Calculated properties

According to HSE, the (100) surface of Cs2MnF2Cl4 (space group I4/mmm) (3.4 Å film) has a net magnetization of 0.33 μB per atom. At the r²SCAN level, ScRh6P4 (space group P-6) shows an a of 6.950 Å and a length of lattice vector c of 3.680 Å.